DFT results

crystal & space group & method & remark & result \\
\hline
Ta5Nb2 & I4/mmm & RPBE & −0.87 eV and −0.86 eV on other faces & DFT (RPBE) adsorption energy for H* -0.54 eV \\
GaAlSb$_2$ & P$\bar{4}$m2, no. 115 & HSE06 with spin-orbit coupling & - & calculated band gap 0.86 eV \\
marcasite-type CuSe$_2$(010) surface & - & r2SCAN & - & r²SCAN adsorption energy of OH 1.28 eV; r²SCAN adsorption energy of OOH 4.49 eV; E$_{ads}$(OH) − E$_{ads}$(OOH) (r2SCAN) -3.217 eV \\
CeHCl$_2$ & P6$_3$/mmc, no. 194 & HSE06 & - & calculated band gap 4.27 eV \\